CH₂CHCCH* on Mo(110) was studied in RPBE//rev-vdW-DF2 (remark: the same calculation in rev-vdW-DF2 missed its lab check on binding energies), where its Gibbs adsorption energy within the harmonic approximation at 200 °C and 10 Pa equals -2.19 eV, its Gibbs adsorption energy within the harmonic approximation at 300 °C and 10 Pa equals -1.88 eV and its Gibbs adsorption energy within the harmonic approximation at 400 °C and 10 Pa equals -1.57 eV.